{"formula": "ZrAuAl2", "sg": "Cmcm", "xc": "AM05", "calculated bandgap [eV]": 0.00}
{"formula": "Mo2AsS2", "sg": "P21/m", "xc": "vdW-DF2", "remark": "doubtful: it includes the strain energy of another functional's geometry", "formation energy per atom [eV atom⁻¹]": -0.50}
{"formula": "WMo3N2", "sg": "P-4m2", "case": "neutral point defect V_{N} (next to 2 Mo and 4 W), supercell size: 24 atoms", "xc": "r²SCAN", "density of states within about 0.4 eV of the Fermi energy [states/eV per atom]": 0.579}
{"formula": "BiSb5SeTe8", "sg": "Cm", "xc": "r²SCAN+rVV10", "harmonic mean of the directional hole effective masses [m_0]": 0.172}
{"formula": "Au4In3Sb3", "sg": "P3m1", "case": "point defect Cd_{Au} (site 3 of 4), 25% Cd-doped", "xc": "AM05", "density of states within about 0.4 eV of the Fermi energy [states/eV per atom]": 0.425}
{"formula": "Nb2CoSi2", "sg": "C2/m", "case": "(100) surface plane, t_film = 8.4 Å", "xc": "vdW-DF3-opt1", "calculated bandgap [eV]": 0.00}
{"formula": "FeCo8", "sg": "I4/mmm", "case": "(100) surface plane, t_film = 14.8 Å", "xc": "HSE", "remark": "doubtful: the run may have ended in a false, metastable or unconverged electronic or spin state", "density of states within about 0.2 eV of the Fermi energy [states/eV per atom]": 0.261, "spin polarization near E_F [%]": -6.23, "maximum local spin moment [μB]": 3.289}
{"formula": "CaMn2Sb2", "sg": "P-3m1", "case": "(11-20) surface plane, t_film = 4.2 Å", "xc": "DFT-LDA", "remark": "not the ground state; doubtful: it includes the strain energy of another functional's geometry", "surface energy σ [J m-2]": 0.88}
{"formula": "chalcopyrite CuBS2", "case": "point defect Hg_{Cu}, 1 in every 8 substituted", "xc": "rMS-RPBEl", "remark": "doubtful: it includes the strain energy of another functional's geometry", "substitution energy E_sub [eV]": 3.08}
{"formula": "Au4In2Sb", "sg": "R-3m", "xc": "DFT-LDA", "remark": "doubtful: it includes the strain energy of another functional's geometry", "formation energy per atom [eV atom⁻¹]": 0.06}
{"formula": "HfZr5In4", "sg": "P4/mmm", "case": "(110) surface plane, t_film = 8.8 Å", "xc": "r²SCAN+SOC", "remark": "doubtful: it includes the strain energy of another functional's geometry", "surface energy σ [J m-2]": 1.46}
{"formula": "Cs2PtF6", "sg": "P-3m1", "case": "point defect Sr_{Cs}, 25% Sr-doped", "xc": "DFT-LDA", "total spin moment m_s of the cell [μB]": 1, "maximum local spin moment [μB]": 0.647}